Simulation summary

r²SCAN+rVV10 shifted to the HSE06 gap predicts that ScPSe3S [P-1] has a static index of refraction (electronic only) of 2.60, a clamped-ion dielectric permittivity ε(∞) of 6.75, an index of refraction n for 589 nm light of 2.87, a birefringence in the long-wavelength limit of 0.285, a birefringence at a wavelength of 589 nm of 0.442 and a direct optical absorption onset E_onset at 1 μm⁻¹ of 2.18 eV. r²SCAN shifted to the HSE06 gap predicts that CaO6RuSrY [No. 7] has a static index of refraction (electronic only) of 2.21, a clamped-ion dielectric permittivity ε(∞) of 4.88, an index of refraction n for 589 nm light of 2.34, a birefringence in the long-wavelength limit of 0.027, a birefringence at a wavelength of 589 nm of 0.042 and an Abbe number (νd) of 8.6. r²SCAN+rVV10 shifted to the HSE06 gap gives CaKS4Ta [No. 11] a static index of refraction (electronic only) of 2.18, a clamped-ion dielectric permittivity ε(∞) of 4.77, an index of refraction n for 589 nm light of 2.30, a birefringence in the long-wavelength limit of 0.083, a birefringence at a wavelength of 589 nm of 0.103 and an Abbe number (νd) of 13. r²SCAN shifted to the HSE06 gap predicts that BaNdS6Sn2 [No. 26] has a static index of refraction (electronic only) of 2.70, a clamped-ion dielectric permittivity ε(∞) of 7.27, an index of refraction n for 589 nm light of 2.97, a birefringence in the long-wavelength limit of 0.046, a birefringence at a wavelength of 589 nm of 0.022 and a direct optical absorption onset E_onset at 1 μm⁻¹ of 1.70 eV. r²SCAN shifted to the HSE06 gap gives Ba2N2O12Si6Sr [No. 147] a static index of refraction (electronic only) of 1.69, a clamped-ion dielectric permittivity ε(∞) of 2.86, an index of refraction n for 589 nm light of 1.71, a birefringence in the long-wavelength limit of 0.013, a birefringence at a wavelength of 589 nm of 0.013 and an Abbe number (νd) of 67. r²SCAN shifted to the HSE06 gap predicts that Ag3F6Pd [No. 14] has a static index of refraction (electronic only) of 2.14, a clamped-ion dielectric permittivity ε(∞) of 4.59, an index of refraction n for 589 nm light of 2.87, a birefringence in the long-wavelength limit of 0.141, a birefringence at a wavelength of 589 nm of 0.491 and a direct optical absorption onset E_onset at 1 μm⁻¹ of 1.84 eV. r²SCAN+U+rVV10 shifted to the HSE06 gap gives MnIn2I8 [C2/m] a static index of refraction (electronic only) of 2.14, a clamped-ion dielectric permittivity ε(∞) of 4.58, an index of refraction n for 589 nm light of 2.27, a birefringence in the long-wavelength limit of 0.120, a birefringence at a wavelength of 589 nm of 0.146 and a direct optical absorption onset E_onset at 1 μm⁻¹ of 2.65 eV. r²SCAN shifted to the HSE06 gap predicts that Be2Na2O4Zn [No. 12] has a static index of refraction (electronic only) of 1.67, a clamped-ion dielectric permittivity ε(∞) of 2.80, an index of refraction n for 589 nm light of 1.69, a birefringence in the long-wavelength limit of 0.070, a birefringence at a wavelength of 589 nm of 0.076 and an Abbe number (νd) of 52. r²SCAN+rVV10 shifted to the HSE06 gap gives PrRb3Se6Sm2 [No. 12] a static index of refraction (electronic only) of 2.28, a clamped-ion dielectric permittivity ε(∞) of 5.18, an index of refraction n for 589 nm light of 2.43, a birefringence in the long-wavelength limit of 0.122, a birefringence at a wavelength of 589 nm of 0.171 and an Abbe number (νd) of 9.8. r²SCAN shifted to the HSE06 gap gives marcasite-type OsTe2 a static index of refraction (electronic only) of 3.85, a clamped-ion dielectric permittivity ε(∞) of 14.8, an index of refraction n for 589 nm light of 4.80, a birefringence in the long-wavelength limit of 0.335, a birefringence at a wavelength of 589 nm of 0.736 and a direct optical absorption onset E_onset at 1 μm⁻¹ of 1.81 eV. r²SCAN shifted to the HSE06 gap predicts that AlBeGaSe4 [No. 82] has a static index of refraction (electronic only) of 2.47, a clamped-ion dielectric permittivity ε(∞) of 6.12, an index of refraction n for 589 nm light of 2.61, a birefringence in the long-wavelength limit of 0.003, a birefringence at a wavelength of 589 nm of 0.006 and an Abbe number (νd) of 14. r²SCAN shifted to the HSE06 gap gives Ag2F7MgSc [No. 44] a static index of refraction (electronic only) of 1.55, a clamped-ion dielectric permittivity ε(∞) of 2.40, an index of refraction n for 589 nm light of 1.56, a birefringence in the long-wavelength limit of 0.006, a birefringence at a wavelength of 589 nm of 0.005 and an Abbe number (νd) of 62. r²SCAN shifted to the HSE06 gap gives Cu2ZnSiTe3S [Cm] a static index of refraction (electronic only) of 3.01, a clamped-ion dielectric permittivity ε(∞) of 9.03, an index of refraction n for 589 nm light of 3.39, a birefringence in the long-wavelength limit of 0.163, a birefringence at a wavelength of 589 nm of 0.567 and a direct optical absorption onset E_onset at 1 μm⁻¹ of 1.45 eV. r²SCAN+U+rVV10 shifted to the HSE06 gap predicts that Br6Ga2InTi [No. 2] has a static index of refraction (electronic only) of 2.65, a clamped-ion dielectric permittivity ε(∞) of 7.00, an index of refraction n for 589 nm light of 2.88, a birefringence in the long-wavelength limit of 0.532, a birefringence at a wavelength of 589 nm of 0.678 and a direct optical absorption onset E_onset at 1 μm⁻¹ of 1.52 eV. r²SCAN shifted to the HSE06 gap gives O12Rb2W3Zr [No. 166] a static index of refraction (electronic only) of 2.12, a clamped-ion dielectric permittivity ε(∞) of 4.48, an index of refraction n for 589 nm light of 2.21, a birefringence in the long-wavelength limit of 0.051, a birefringence at a wavelength of 589 nm of 0.053 and an Abbe number (νd) of 17. r²SCAN+rVV10 shifted to the HSE06 gap gives At2Ti [No. 164] a static index of refraction (electronic only) of 2.30, a clamped-ion dielectric permittivity ε(∞) of 5.31, an index of refraction n for 589 nm light of 2.49, a birefringence in the long-wavelength limit of 0.220, a birefringence at a wavelength of 589 nm of 0.466 and a direct optical absorption onset E_onset at 1 μm⁻¹ of 2.52 eV.